rocksalt titanium(III) nitride, under uniaxial strain of +3% in the [001] direction
functional: r2SCAN
lowest optical phonon at the zone centre (negative if imaginary): 433.3 cm⁻¹

GaS, sheet, on the lattice of GaSe
functional: PBEsol
lowest optical phonon at the zone centre (negative if imaginary): 67.03 cm⁻¹

ordered Ga0.8In0.2N [R-3m, no. 166]
functional: PET-OMat-S (machine-learned potential)
lowest optical phonon at the zone centre (negative if imaginary): 82.38 cm⁻¹

monoclinic InSe [C2/m]
functional: PBE+D3(BJ)
lowest optical phonon at the zone centre (negative if imaginary): 51.73 cm⁻¹

PdAu7 [Cmmm, no. 65]
functional: EAM (force field)
lowest optical phonon at the zone centre (negative if imaginary): 49.77 cm⁻¹

Mg2SnSiO6 [R3], +3% biaxial strain in the (0001) plane, other dimensions held
functional: PBE
lowest optical phonon at the zone centre (negative if imaginary): 171.6 cm⁻¹
mean electronic relative permittivity: 3.724
long-wavelength refractive index (mean over directions): 1.930
birefringence (extraordinary less ordinary index): -0.136

B2 AuZn [Pm-3m, no. 221], ε_biax = +2% in the (001) plane
functional: PBEsol
lowest optical phonon at the zone centre (negative if imaginary): 135.6 cm⁻¹

ordered In0.5Ga0.5S [P-6m2, no. 187]
functional: PBE+D4
lowest optical phonon at the zone centre (negative if imaginary): 17.36 cm⁻¹

α-mercury(II) sulfide, ε_biax = -3% in the (0001) plane
functional: PBE+D3(BJ)
lowest optical phonon at the zone centre (negative if imaginary): 33.04 cm⁻¹

TiWCo4 [F-43m, no. 216]
functional: PET-OMat-S (machine-learned potential)
lowest optical phonon at the zone centre (negative if imaginary): -81.34 cm⁻¹

ordered In0.5Ga0.5P [Pmn2_1, no. 31], ε_biax = -0.75% in the (001) plane
functional: r2SCAN
lowest optical phonon at the zone centre (negative if imaginary): 65.04 cm⁻¹
mean electronic relative permittivity: 9.573
long-wavelength refractive index (mean over directions): 3.094

FePtAs [P-62m, no. 189]
functional: SevenNet-l3i5 (machine-learned potential)
lowest optical phonon at the zone centre (negative if imaginary): -63.87 cm⁻¹

CaTi2Pb2 [P4/nmm, no. 129]
functional: MACE-MPA-0 (machine-learned potential)
remark: doubtful: it relaxed to a cell whose proportions differ from the given one's by over 8%
lowest optical phonon at the zone centre (negative if imaginary): 34.82 cm⁻¹

Ni2NCl [P-4m2, no. 115]
functional: LDA
lowest optical phonon at the zone centre (negative if imaginary): 152.9 cm⁻¹

MgCuAsBr [P4/mmm]
functional: PET-OMat-S (machine-learned potential)
lowest optical phonon at the zone centre (negative if imaginary): 24.25 cm⁻¹

CdTiO2S [P4/mmm, no. 123]
functional: RPBE
lowest optical phonon at the zone centre (negative if imaginary): -259.0 cm⁻¹